Q: What does r2SCAN meta-GGA give for Rh₁₄IrPt intermetallic (Amm2)?
A: The density of states at the Fermi level with spin-orbit coupling is 1.37 per eV per atom and the SOC-corrected cohesive energy is 5.30 eV per atom.

Q: What does r2SCAN meta-GGA give for PdSiSb (P2₁/c)?
A: The density of states at the Fermi level with spin-orbit coupling is 0.07 per eV per atom.

Task: estimate the r2SCAN meta-GGA result for Y₈NiAu₂ intermetallic (C2/m).
Answer: density of states at the Fermi level with spin-orbit coupling 0.75 per eV per atom

Task: estimate the r2SCAN meta-GGA result for Ta₃WB₄ (tantalum tungsten boride) (Amm2).
Answer: density of states at the Fermi level with spin-orbit coupling 0.28 per eV per atom and SOC-corrected cohesive energy 7.63 eV per atom

Task: estimate the r2SCAN meta-GGA result for HfRh₆Zn₅ intermetallic (Cmmm).
Answer: density of states at the Fermi level with spin-orbit coupling 0.36 per eV per atom and SOC-corrected cohesive energy 4.36 eV per atom

Task: estimate the r2SCAN meta-GGA result for C15 YbRh₂.
Answer: density of states at the Fermi level with spin-orbit coupling 1.79 per eV per atom

Q: What does r2SCAN meta-GGA give for PbNb₃S₆ (lead niobium sulfide) (P6₃/mcm)?
A: The density of states at the Fermi level with spin-orbit coupling is 0.30 per eV per atom.

Q: What does r2SCAN meta-GGA give for ordered Ta₀.₅Nb₁.₅Ru (Cmmm)?
A: The density of states at the Fermi level with spin-orbit coupling is 0.45 per eV per atom and the SOC-corrected cohesive energy is 6.71 eV per atom.

Q: What does r2SCAN meta-GGA give for La₂RhPt₃Sb₄ (lanthanum rhodium platinum antimonide) (P-4m2)?
A: The density of states at the Fermi level with spin-orbit coupling is 0.41 per eV per atom.

Q: What does r2SCAN meta-GGA give for CoRh₂Pt₃ intermetallic (P2₁/m)?
A: The density of states at the Fermi level with spin-orbit coupling is 0.97 per eV per atom and the SOC-corrected cohesive energy is 5.16 eV per atom.

Q: What does r2SCAN meta-GGA give for ordered Sc₂CTe₀.₅S₀.₅ (P-6m2)?
A: The density of states at the Fermi level with spin-orbit coupling is 0.18 per eV per atom.

Q: What does r2SCAN meta-GGA give for La₃AuC (lanthanum gold carbide) (C2/m)?
A: The density of states at the Fermi level with spin-orbit coupling is 0.55 per eV per atom.

Task: estimate the r2SCAN meta-GGA result for Y₂Ir₅InGa₂ intermetallic (P4/mbm).
Answer: density of states at the Fermi level with spin-orbit coupling 0.43 per eV per atom

Task: estimate the r²SCAN+rVV10 result for Ce2BiSbTe2 (P-4m2).
Answer: density of states at the Fermi level with spin-orbit coupling 0.35 per eV per atom

Task: estimate the r²SCAN+rVV10 result for Cs₂Cu₂VTe₄ (cesium copper vanadium telluride) (C222).
Answer: density of states at the Fermi level with spin-orbit coupling 0.27 per eV per atom

Q: What does r²SCAN+rVV10 give for Ba₅In₄Bi₅ intermetallic (P4nc)?
A: The density of states at the Fermi level with spin-orbit coupling is 0.46 per eV per atom.